* tetragonal platinous sulfide, under +5.4% shear between [110] and [001]: PET-OMAD-S (machine-learned potential) energy relative to the unstrained cell 3.857 meV/atom, shear stress 1.135 GPa
* Na$_{4}$Fe$_{3}$ZnAs$_{4}$ (space group Pmm2, orthorhombic), -0.5% uniaxial deformation along [100]: PBE density of states within about 0.4 eV of the Fermi level 0.618 states/eV per atom, spin polarisation near the Fermi level -29.94 %, largest spin moment on one atom 2.561 μB, energy relative to the unstrained cell 0.059 meV/atom, uniaxial stress, positive in tension -0.257 GPa